Task: estimate the r²SCAN result for a (100)-oriented LaScPt2Zn surface (space group I-4m2, no. 119) (4.1 Å thick layer).
Answer: work function 3.32 eV

Task: estimate the GGA-PBEsol result for a (10-10)-oriented Hf2Fe3Sn surface (space group P63/mmc, no. 194) (8.8 Å thick layer).
Answer: work function 4.04 eV

Task: estimate the GGA-PBEsol result for a (111)-oriented RhNi3 surface (space group Pm-3m, no. 221) (8.2 Å thick layer).
Answer: work function 5.23 eV

Task: estimate the HSE result for a (110)-oriented VMo4Ir5 surface (space group P4/mmm, no. 123) (7.7 Å thick layer).
Answer: work function 4.73 eV